Computed values

Compound	Space group	System	Theory	Remark	Result
3C-SiC	-	Pt_C defect, +2 charge state, excluding phonon scattering by free carriers	HSE06 (partly with r²SCAN force constants) + T-matrix and Boltzmann transport	the same calculation in r2SCAN missed its lab check on dopants that give free carriers; the defect's scattering is probably a little low; from a small supercell, whose images affect the defect strongly	lattice thermal conductivity at 300 K (1e17 defects/cm³) 538 W/(m K); lattice thermal conductivity at 300 K (1e18 defects/cm³) 518 W/(m K); lattice thermal conductivity at 300 K (1e19 defects/cm³) 410 W/(m K); lattice thermal conductivity at 300 K (1e20 defects/cm³) 171 W/(m K)
wurtzite AlN	#186	As_Al defect, charge state +2, free-carrier scattering neglected, defect concentration 1 × 10²⁰ cm⁻³, directionally averaged	r²SCAN + T-matrix and Boltzmann transport	this method missed its lab check on dopants that give free carriers; the defect's scattering is probably a little low	lattice thermal conductivity at 300 K (free paths limited by boundaries to 20 nm) 29.4 W/(m K); lattice thermal conductivity at 300 K (free paths limited by boundaries to 100 nm) 62.6 W/(m K); lattice thermal conductivity at 300 K (free paths limited by boundaries to 1000 nm) 111 W/(m K)
MgO	Fm-3m	Rh on Mg's site, charge +1, no free-carrier scattering, 1e20 defects/cm³	PBEsol (partly with r²SCAN force constants) + T-matrix and Boltzmann transport	the same calculation in r2SCAN missed its lab check on dopants that give free carriers; the defect's scattering is probably a little low	lattice thermal conductivity at 300 K (with only the defect's force-constant change) 50.5 W/(m K)
ZnInGaO₄	#160	Ge_In defect, ordered host, defect charge +1, defect density 1E20/cm³, carrier scattering of phonons omitted, direction-averaged	r²SCAN + T-matrix and Boltzmann transport	this method missed its lab check on dopants that give free carriers; the defect's scattering is probably a little low; the real, disordered material conducts heat much less well	lattice thermal conductivity at 300 K (with only the defect's force-constant change) 23.4 W/(m K)
zinc-blende InP	F-43m	As on In's site, charge +2, no free-carrier scattering, 1e20 defects/cm³	PBEsol (partly with r²SCAN force constants) + T-matrix and Boltzmann transport	the same calculation in r2SCAN missed its lab check on dopants that give free carriers; the defect's scattering is probably a little low	lattice thermal conductivity at 300 K (free paths limited by boundaries to 20 nm) 3.49 W/(m K); lattice thermal conductivity at 300 K (free paths limited by boundaries to 100 nm) 7.57 W/(m K); lattice thermal conductivity at 300 K (free paths limited by boundaries to 1000 nm) 16.3 W/(m K)
Ge-I	-	Alᵢ defect, +1 charge state, excluding phonon scattering by free carriers	HSE06 (partly with r²SCAN force constants) + T-matrix and Boltzmann transport	the same calculation in r2SCAN missed its lab check on dopants that give free carriers; from a small supercell, whose images affect the defect strongly	lattice thermal conductivity at 300 K (1e17 defects/cm³) 66.4 W/(m K); lattice thermal conductivity at 300 K (1e18 defects/cm³) 65.9 W/(m K); lattice thermal conductivity at 300 K (1e19 defects/cm³) 61.9 W/(m K); lattice thermal conductivity at 300 K (1e20 defects/cm³) 45.6 W/(m K); lattice thermal conductivity at 300 K (1e21 defects/cm³) 23.4 W/(m K)
C	Fd-3m	W on C's site, neutral, 2 unpaired electrons, 1e20 defects/cm³	HSE06 (partly with r²SCAN force constants) + T-matrix and Boltzmann transport	the same calculation in r2SCAN missed its lab check; leaves out scattering by the defect's spin or reorientation; from a small supercell, whose images affect the defect strongly	lattice thermal conductivity at 300 K (free paths limited by boundaries to 20 nm) 62.0 W/(m K); lattice thermal conductivity at 300 K (free paths limited by boundaries to 100 nm) 163 W/(m K); lattice thermal conductivity at 300 K (free paths limited by boundaries to 1000 nm) 297 W/(m K)
zinc-blende GeSi	#216	N_Ge defect, ordered host, q = 0, spin moment 1 μ_B per defect, N relaxes away from the lattice site, n_def = 1 × 10²⁰ cm⁻³	PBEsol (partly with r²SCAN force constants) + T-matrix and Boltzmann transport	the same calculation in r2SCAN missed its lab check; leaves out scattering by the defect's spin or reorientation; from a small supercell, whose images affect the defect strongly; the real, disordered material conducts heat much less well	lattice thermal conductivity at 300 K (with only the defect's mass change) 75.7 W/(m K); lattice thermal conductivity at 300 K (with only the defect's force-constant change) 38.4 W/(m K)
corundum-type Ga₂O₃	-	P_Ga defect, defect charge q = 0, n_def = 1 × 10^20 cm^-3, orientation-averaged	HSE06 (partly with r²SCAN force constants) + T-matrix and Boltzmann transport	the same calculation in r2SCAN missed its lab check	lattice thermal conductivity at 300 K (free paths limited by boundaries to 20 nm) 5.13 W/(m K); lattice thermal conductivity at 300 K (free paths limited by boundaries to 100 nm) 7.54 W/(m K); lattice thermal conductivity at 300 K (free paths limited by boundaries to 1000 nm) 10.8 W/(m K)
monoclinic HfO₂	-	Mg_Hf defect, charge state -2, free-carrier scattering neglected, defect concentration 1 × 10²⁰ cm⁻³, directionally averaged	r²SCAN + T-matrix and Boltzmann transport	this method missed its lab check on dopants that give free carriers; the host's anharmonic force constants fit less well than usual	lattice thermal conductivity at 300 K (with only the defect's mass change) 12.2 W/(m K)